First-principles data

## Bi2SbAsSeTe5 [Pm, #6]
PBE+D4 results
cell volume per atom: 31.0 A^3/atom

## Ga3Al3N5As [Cm, #8], Zn on the Ga site (site 3 of 3), dopant: Zn, 11.1%
PBE results
remark: doubtful
N(E) within ~0.4 eV of EF: 0.024 states/eV per atom

## BeTiCTe [R3m, #160]
PBEsol results
a-axis length: 3.323 angstrom
lattice constant c: 18.77 angstrom
volumetric mass density: 5.454 g/cm³
average nearest-neighbour interatomic distance: 2.026 angstrom
minimum atomic pair distance r_min: 1.872 angstrom

## Nb [Im-3m], (111) surface, 12.3 Å film
PET-OMat-S (machine-learned potential) results
surface energy: 2.24 J/m²
observed: Nb (Im-3m): mean surface energy 2.1 J/m² (high temperature, near melting point)

## ScGe2SbTe5 [P3m1], neutral Sb vacancy, 36-atom cell, from the pure elements
rVV10 results
formation energy: 1.11 eV

## InBP2 [R3m]
PET-MAD-S 1.6 (machine-learned potential) results
bulk modulus B0: 88 GPa

## Rh (rhodium metal) [Fm-3m, #225], (111) surface, d_slab = 19.7 Å
MEAM (force field) results
surface energy: 2.60 J/m²

## NiSeS [P21/c, #14]
PET-OMat-S (machine-learned potential) results
frequency of the lowest Γ-point optical mode (negative values denote imaginary frequencies): 84.93 1/cm